Computed values

hybrid DFT (HSE06) run on monoclinic Zr2Y4C5N in Cm finished: volume = 14.8 Å³/atom
RPA@r²SCAN run on FeRu3Si4 in Im-3m finished: formation energy = -0.47 eV/atom
hybrid DFT (HSE06) run on orthorhombic InSc2Y3N6 in Cmmm finished: volume = 13.2 Å³/atom
hybrid DFT (HSE06) run on MgSc2Pd3 in P4/mmm, +3.6% uniaxial strain along [110] finished: energy relative to the unstrained cell = 9.031 meV/atom, uniaxial stress, positive in tension = 4.450 GPa
PET-OMat-S (machine-learned potential) run on rhombohedral AlHf2C in R-3m finished: lowest optical phonon at the zone centre (negative if imaginary) = 128.2 cm⁻¹
DFT (PBEsol) run on Hg4STe3 in Amm2 finished: shear modulus (Hill average) = 13.15 GPa, Young's modulus (Hill average) = 35.92 GPa, Poisson's ratio (Hill average) = 0.365, longitudinal speed of sound in a polycrystal = 2.807 km/s, transverse speed of sound in a polycrystal = 1.293 km/s, elastic Debye temperature = 136.4 K
hybrid DFT (HSE06) run on tetragonal Zn2CdS3 in I-4m2 finished: theoretical smallest direct gap = 2.778 eV
hybrid DFT (HSE06) run on tetragonal ZnCs2F4 in I4/mmm, using the Fr2ZnF4 cell parameters finished: theoretical band gap = 6.58 eV
MACE-MPA-0 (machine-learned potential) run on V2Ni4Al3Ga3 in I4/mmm (remark: without LO-TO splitting) finished: highest zone-center phonon = 306 cm-1
DFT (PBEsol) run on orthorhombic Y5SbAs4 in Immm finished: density of states within about 0.2 eV of the Fermi level = 0.133 states/eV per atom, shear modulus (Hill average) = 49.56 GPa, Young's modulus (Hill average) = 122.8 GPa, Poisson's ratio (Hill average) = 0.239, longitudinal speed of sound in a polycrystal = 4.982 km/s, transverse speed of sound in a polycrystal = 2.918 km/s
HSE12 run on SnGe in C2/m, at 2 GPa (remark: doubtful) finished: theoretical band gap = 0.44 eV
DFT (r2SCAN) run on orthorhombic AgMgCsS2 in Cmme, +3% isotropic strain within the (010) plane finished: energy relative to the unstrained cell = 7.299 meV/atom, mean in-plane stress, positive in tension = 1.347 GPa